gas-phase protolysis RhCp(CO)2 + HI → RhI(CO)2 + CpH; PW6B95-D3(BJ)//ωB97X-D3(BJ) (remark: the same calculation in ωB97M-V missed its lab check on transition metals' reaction enthalpies); reaction enthalpy at 298 K: 68.2 kJ/mol
amorphous Al₂O₃ film surface with an areal OH density of 7.2/nm², reaction O-H* + MoF6 → O-MoF5* + HF at a full inhibitor layer of acetic acid (bound by AcOH + OH* → C2H3O2* + H2O; 5.4 per nm²), less one molecule per cell,, surface cell area 1.11 nm²; HSE06-D3(BJ)//r²SCAN+rVV10 (remark: not checked against measurements; one patch of a glass that a learned potential made; the reference layer relaxed to a lower form; the slab has a lower form); transition-state energy (relative to the separated reactants): 1.37 eV; activation barrier (from the adsorbed state): 1.91 eV; shift of the transition-state energy by the inhibitor (inhibited less uninhibited surface, each at its best site): 2.64 eV; reaction energy (from the separated reactants to the adsorbed products): -0.26 eV; reaction energy (from the separated reactants to the separated products): 0.13 eV
gas-phase reaction AlH2(CH2CHCH2) → AlH2 + CH2CHCH2; ωB97M(2)//PBE0-D3(BJ) (remark: not checked against measurements); reaction enthalpy at 298 K: 296.7 kJ/mol
VC [Fm-3m], H bound to the V vacancy, 5 V neighboring H, with off-lattice displacement of host C; r2SCAN (remark: not checked against measurements; run without spin, though r2SCAN would give the crystal moments; the lone vacancy reconstructs, with host C displaced off the lattice sites); binding energy of interstitial H to the vacancy (positive if they attract, without zero-point energy): 2.07 eV; binding energy of interstitial H to the vacancy (positive if they attract, with zero-point energy): 2.20 eV